DFT results

With HISS, we obtain for CaCo2Ge2 in I4/mmm (on the lattice of CaCo2Sn2) a spin polarisation in the vicinity of the Fermi level of -33.38 % and a largest local magnetic moment (spin contribution) of 2.381 Bohr magnetons.
Calculations on AlRh6Zr in #123 ((001) in-plane biaxial strain of +1%) with SevenNet-0 (machine-learned potential) yield a strain-induced change in total energy of 1.006 meV atom⁻¹ and an average in-plane stress (tensile positive) of 1.057 GPa.
Calculations on Cu2Rh in #63 with r²SCAN yield a crystal density of 10.27 g cm⁻³, a mean nearest-neighbour (NN) spacing of 2.564 angstrom, a unit-cell parameter a of 7.836 angstrom, a lattice parameter b of 4.435 angstrom, a cell parameter along the c axis of 4.281 angstrom and a Rh-site bond length averaged over the 12 nearest neighbours of 2.601 angstrom.
Calculations on ZnPt4Fe in #123 with PBEsol yield a heat of formation of -0.28 eV/atom.
With PBEsol, we obtain for Al3Zr2 in #43 ((001) in-plane biaxial strain of -2%) a N(E) within ~0.2 eV of EF of 0.549 states/eV per atom, a strain-induced change in total energy of 11.53 meV atom⁻¹ and an average in-plane stress (tensile positive) of -5.264 GPa.
With PBEsol+D3(BJ), we obtain for nitronium nitrate (N2O5) in P63/mmc (remark: doubtful) a hole effective mass (harmonic mean over directions) of 3.412 mₑ.
Calculations on Ga2InPd2RuMg3 in #38 with PET-MAD-S 1.6 (machine-learned potential) yield a lowest Γ-point phonon frequency excluding acoustic modes (imaginary reported as negative) of 85.09 cm^-1.
Calculations on InAg2Ni2Pd in #156 with RPA@r2SCAN (remark: doubtful: it includes the strain energy of another functional's geometry) yield a heat of formation of -0.01 eV/atom.